Calculated properties

| crystal | symmetry | case | functional | computed energy band gap [eV] |
|---|---|---|---|---|
| V6PtAl | Pm-3 | - | r2SCAN meta-GGA | 0.00 |
| SrCuSe2 | P4/mmm | - | N12-SX | 0.00 |
| BaSrScSbO6 | R3 | on the lattice of BaSrScBiO6 | HSE06 hybrid DFT | 5.08 |
| Ag3AuCd2O8 | P-1 | -1.2% biaxial strain in the (010) plane | GGA-PBEsol | 0.90 |
| PbGe6Se3Te4 | R3m | - | rev-vdW-DF2 | 0.48 |
| NbMoB2 | Amm2 | on the lattice of CrMoB2 | r²SCAN+SOC | 0.00 |
| Ga5AlP4Sb2 | P3m1 | - | HSE06 hybrid DFT | 0.16 |
| InGa3AsBi3 | Amm2 | on the lattice of InGa3AsSb3 | GGA-PBEsol | 0.00 |